DFT results

compound	case	functional	length of the new indium–oxygen bond in the reaction product [Å]
α-cristobalite SiO2(101) with a single-silanol surface concentration of 4.9 × 10¹⁴ cm⁻²	reaction Ta-O-H* + InMe3 → Ta-O-InMe2* + CH4 (next cycle's ligand exchange; following O-H* + TaCl5 → O-TaCl4* + HCl and then O-TaCl4* + H2O → O-TaCl3(OH)* + HCl and then O-TaCl3(OH)* + H2O → O-TaCl2(OH)2* + HCl and then O-TaCl2(OH)2* + H2O → O-TaCl(OH)3* + HCl and then O-TaCl(OH)3* + H2O → O-Ta(OH)4* + HCl; the grafted Ta is bonded to one O and one OH of the surface), periodic cell with a 1.63 nm² cross section	r2SCAN+rVV10	2.23